First-principles data

crystal & symmetry & system & theory & remark & fraction of the adsorbate-free film's ballistic conductance along the same lattice direction \\
\hline
TaN & P-6m2 & free-standing 1.3 nm thick (0001) film, 9 atomic layers, both faces Ta-terminated, with 6.7 H atoms/nm² adsorbed in an ordered layer on the top face, 300 K, current along [1-100] & RPBE on rescaled r2SCAN geometries & not checked against measurements; a slightly lower magnetic state may exist; for the clean film: functionals differ widely on its moments & 0.591 \\